DFT results

Ag2CrV2S6 (space group C2/m) by r2SCAN shifted to the HSE06 gap => refractive index at 589 nm (at 5° from a) 2.00, refractive index at 589 nm (nearly perpendicular to the ab plane) 2.96, refractive index at 589 nm (along b) 3.37
CuAlBrCl3 (space group P1) by r2SCAN+rVV10 shifted to the HSE06 gap => refractive index at 589 nm (at 32° from b) 1.78, refractive index at 589 nm (at 22° from a) 1.79, refractive index at 589 nm (at 61° from b) 1.81
TlIBr2 (space group R-3m) by r2SCAN+rVV10 shifted to the HSE06 gap => refractive index at 589 nm (across c) 1.91, refractive index at 589 nm (along c) 2.90
AcGeRuO6 (space group P-31c) by r2SCAN shifted to the HSE06 gap => refractive index at 589 nm (across c) 2.34, refractive index at 589 nm (along c) 2.21
C40 chromium disilicide by r2SCAN shifted to the HSE06 gap => refractive index at 589 nm (across c) 6.34, refractive index at 589 nm (along c) 4.79; vs measured: CrSi2 (P6222): refractive index 0.314 (at 112.7 nm, polycrystalline film, synchrotron ellipsometry), refractive index 2.458 (at 400 nm, polycrystalline film)
Li3AlAs2 (space group Ibam) by r2SCAN shifted to the HSE06 gap => refractive index at 589 nm (along a) 3.12, refractive index at 589 nm (along b) 3.12, refractive index at 589 nm (along c) 3.33
CaAc2CoO6 (space group P2_1/c) by r2SCAN+U shifted to the HSE06 gap => refractive index at 589 nm (along b) 2.32, refractive index at 589 nm (at 50° from c) 2.33, refractive index at 589 nm (at 15° from a) 2.35
C9H12N4O (space group P-1) by r2SCAN+rVV10 shifted to the HSE06 gap => refractive index at 589 nm (at 19° from c) 1.55, refractive index at 589 nm (at 20° from b) 1.82, refractive index at 589 nm (nearly perpendicular to the bc plane) 1.90
Fr2AgGa3F12 (space group R-3m) by r2SCAN shifted to the HSE06 gap => refractive index at 589 nm (across c) 1.52, refractive index at 589 nm (along c) 1.53
alpha-triniobium octabromide by r2SCAN+rVV10 shifted to the HSE06 gap => refractive index at 589 nm (across c) 2.38, refractive index at 589 nm (along c) 2.43
Ba2IBrF2 (space group P4mm) by r2SCAN+rVV10 shifted to the HSE06 gap => refractive index at 589 nm (across c) 1.87, refractive index at 589 nm (along c) 1.85
double perovskite Sr2NiIrO6 (space group P2_1/c) by r2SCAN+U shifted to the HSE06 gap => refractive index at 589 nm (nearly perpendicular to the bc plane) 3.08, refractive index at 589 nm (at 7° from c) 3.19, refractive index at 589 nm (along b) 3.34